clean Ru(0001), Cl atom (in Cl3MoO; bonded to Mo, and to 2 Ru of the surface; one of 2 alike) of the adsorbed product of the step MoOCl4 → MoOCl3* + Cl*, 0.99 nm⁻² coverage / RPBE ΔSCF on r2SCAN+rVV10 geometries (remark: its lab check passed, but had no case like this; the product may have lower forms) / Cl 2p3/2 BE (vs. E_F, one-point calibration to experiment) 198.71 eV